Calculated properties

compound, symmetry, system, functional, result
La4AgAu3, Pm, -, r2SCAN, C11 89.2 GPa; C12 60.2 GPa; C13 59.3 GPa; C22 94.9 GPa; C23 49.8 GPa; C33 79.6 GPa
monoclinic Ca2LaRuC4, C2/m, -, r2SCAN, dip position in the reflection spectrum 660 nm; reflectivity at the dip 35 %
La3PdPt3, Imm2, -, r2SCAN, real dielectric function ε_1(633 nm) 7.6; imaginary part of the dielectric function at 633 nm 15
Cs2PtTeSe, Imm2, -, r2SCAN+rVV10, mean atoms-in-molecules (AIM) charge on Cs 0.75 e; mean atoms-in-molecules (AIM) charge on Pt -0.34 e; mean atoms-in-molecules (AIM) charge on Te -0.45 e; mean atoms-in-molecules (AIM) charge on Se -0.72 e
tetragonal CaIr4Si2, P4_2/mnm, -, r2SCAN, Drude plasma energy ħΩ_p 3.22 eV; root-mean-square Fermi velocity 3.58 ×10⁵ m/s; λ × ρ_0 19.0 ×10⁻¹⁶ Ω m²; plasma frequency along the direction where it is lowest 2.75 eV; plasma frequency along the direction where it is highest 3.99 eV; product of resistivity and electron mean free path along the most favourable axis 12.6 ×10⁻¹⁶ Ω m²
NaTlSn2I6, R3, 119Sn Mössbauer spectrum, r2SCAN+rVV10, mean isomer shift δ with respect to CaSnO3 or SnO2 3.95 mm/s
perovskite-type TbRh3B, -, -, r2SCAN, Rh–B nearest-neighbor distance 2.09 Å; Tb–Rh nearest-neighbor distance 2.95 Å
CaV2Ir2, I4/mmm, -, r2SCAN, average volume per atom 18 Å³ per atom
orthorhombic TiFe6Si5, Immm, -, r2SCAN, 3d orbital population per Ti atom (occupied states) 3.1; normalized first moment of the occupied Ti 3d projected density of states about E_F -3.56 eV; 3d orbital population per Fe atom (occupied states) 7.2; normalized first moment of the occupied Fe 3d projected density of states about E_F -2.76 eV; 3p orbital population per Si atom (occupied states) 2.8; normalized first moment of the occupied Si 3p projected density of states about E_F -5.92 eV
tetragonal Zr2PdCu, P4/mmm, -, r2SCAN, heat of formation -0.3 eV/atom
CuNiSnS4, Imma, -, r2SCAN, EFG V_zz (Cu) 2.15 ×10²¹ V/m²; asymmetry parameter of the electric field gradient at Cu 0.49; abs(C_Q) for Cu 11.4 MHz; highest pure quadrupole resonance frequency of copper 5.93 MHz; EFG V_zz (Ni) -0.42 ×10²¹ V/m²; asymmetry parameter of the electric field gradient at Ni 0.58
triclinic SnSO4, P-1, -, r2SCAN+rVV10 shifted to the HSE06 gap, absorption threshold for vertical transitions at α = 1 μm⁻¹ 5.29 eV; calculated offset of the absorption onset above the band gap 0.40 eV; absorption threshold for vertical transitions at α = 10 μm⁻¹ 5.52 eV; absorption coefficient at 589 nm from direct transitions 0.00 per μm; photovoltaic efficiency limit of a 0.5 μm film from direct optical transitions 0.0 %
Ca2Ru2SnSi, P4mm, -, r2SCAN, L* 72; CIELAB a* 2; yellowness (b*) 6; C* 6
Y3TaN4, Cmmm, -, r2SCAN, DOS at the Fermi level (SOC included) 0.21 per eV per atom; cohesive energy with SOC 6.60 eV/atom
monoclinic Ca2Ag4F9, C2/c, -, r2SCAN, 4d orbital population per Ag atom (occupied states) 9.8; normalized first moment of the occupied Ag 4d projected density of states about E_F -1.69 eV; 2p orbital population per F atom (occupied states) 5.7; normalized first moment of the occupied F 2p projected density of states about E_F -3.85 eV
tetragonal PuMnRuSi2, I-4m2, Ru-99 Moessbauer spectrometry, r2SCAN, Ru Mössbauer shift δ (w.r.t. Ru metal) -0.25 mm/s; signed quadrupole coupling constant (QCC) of Ru 0.17 mm/s; EFG V_zz (Ru) 2.21 ×10²¹ V/m²; asymmetry parameter of the electric field gradient at Ru 0.14
triclinic C8H26O4Pt2, P-1, -, HSE06, calculated minimum direct energy gap 4.77 eV; bandgap calculated with spin–orbit coupling (SOC) 4.70 eV; calculated lowest direct energy gap with spin–orbit effects 4.72 eV
orthorhombic AcThTe6, Amm2, -, r2SCAN+rVV10, density of states at the Fermi level 0.21 per eV per atom
YScPt6, P4/mmm, -, r2SCAN, C11 285 GPa; C12 158 GPa; C13 156 GPa; C33 287 GPa; C44 99.2 GPa; C66 99.6 GPa
monoclinic Cu3MnSe2S2, C2, -, r2SCAN, magnetization M 0.3 Bohr magnetons per atom
Ca2LaNi2Pt7, R-3m, -, r2SCAN, shear modulus G 65.6 GPa; tensile modulus 173 GPa; Poisson ratio (ν) 0.32; mass density 13.3 g cm⁻³; bulk modulus 158 GPa; universal anisotropy index A^U 0.37
Sr2Pt2Ga, C2/c, -, r2SCAN, worst-axis ρ_0λ 74.4 ×10⁻¹⁶ Ω m²
tetragonal TaPdAl, I4mm, -, r2SCAN, shear modulus G 88.0 GPa; tensile modulus 229 GPa; Poisson ratio (ν) 0.30; mass density 11.3 g cm⁻³; bulk modulus 190 GPa; universal anisotropy index A^U 0.47
TlYFeCl6, C2, -, HSE06, calculated energy gap 3.8 eV